r²SCAN+rVV10 predicts that FeIY (P-3m1, No. 164) has a crystallographic density D_x of 5.71 g/cm^3, an E_coh of 4.27 eV atom⁻¹ and an electronic density of states at the Fermi level N(E_F) of 0.35 per eV per atom. DFT (r2SCAN) predicts that TlScCr2O8 (P-3m1) has a crystallographic density D_x of 3.99 g/cm^3, a formation energy with respect to competing phases of -62 meV/atom and an E_coh of 5.17 eV atom⁻¹. r²SCAN+rVV10 predicts that Cs4Se9Sn3Sr (R3, No. 146) has a net magnetization of 0.00 μ_B/atom. DFT-PBEsol gives AgBiS2 (Fd-3m, No. 227) a formation energy per atom of -0.26 eV atom⁻¹. When AgBiS2 (phase not stated) is measured, the formation enthalpy is -118.6 kJ/mol (298 K, EMF). DFT (r2SCAN) gives AlNi6Ta (Fm-3m, No. 225) a crystallographic density D_x of 10.13 g/cm^3, a formation energy with respect to competing phases of 36 meV/atom, an E_coh of 5.31 eV atom⁻¹ and an electronic density of states at the Fermi level N(E_F) of 0.16 per eV per atom. r²SCAN+rVV10 gives MoNbSe6Ta (P1, No. 1) (remark: the magnetic order is undecided) a maximum local magnetic moment of 0.16 μ_B, a magnetization of 0.03 T and an absolute DOS spin polarization at E_F of 18 %. hybrid DFT (HSE06) gives CsLuO8W2 (P-3m1, No. 164) a computed E_g (direct) of 6.43 eV and a crystallographic density D_x of 5.11 g/cm^3. r²SCAN+U gives Li2O7V3 (C2/m, No. 12) a maximum local magnetic moment of 0.83 μ_B, a magnetization of 0.00 T and an energy change from FM to the most stable non-FM ordering of -33 meV per magnetic atom. hybrid DFT (HSE06) predicts that CsAlF4 (P-62m) has a computed band gap of 9.33 eV. DFT (r2SCAN) predicts that half-Heusler ScNiSb (F-43m) has a shear elastic modulus of 74 GPa and an E-modulus of 183 GPa. r²SCAN+U predicts that MnFe2O6 (P312) has a crystallographic density D_x of 5.09 g/cm^3 and a formation energy with respect to competing phases of 117 meV/atom. DFT (r2SCAN) predicts that Fe13SbY6 (I4/mcm, No. 140) has a computed band gap of 0.00 eV.